DFT results

We ran HSE06 on r2SCAN geometries on a Zn atom (bonded to 4 O; 3.86 Å from the defect) at an O vacancy (charge +2; the missing O was bonded to 4 Zn; nearest metals Zn at 2.3 Å, Zn at 2.4 Å, Zn at 2.6 Å, Zn at 3.3 Å and Zn at 3.4 Å) in amorphous ternary oxide containing gallium and zinc in a mole ratio of 1 to 5 (remark: such values missed their lab check; a learned potential made the glass) and found that its nuclear quadrupole coupling constant C_Q of ⁶⁷Zn is 19.8 MHz.